{"formula": "tetragonal Pb2TiHfO6", "sg": "P4/mmm, tetragonal", "xc": "rSCAN", "calculated band gap [eV]": 1.97}
{"formula": "orthorhombic ordered AlP0.75As0.25", "sg": "Amm2, orthorhombic", "case": "(001) in-plane biaxial strain of +2%", "xc": "PBE", "lowest optical phonon at the zone centre (negative if imaginary) [cm⁻¹]": 91.32, "mean electronic relative permittivity": 8.552, "long-wavelength refractive index (mean over directions)": 2.925}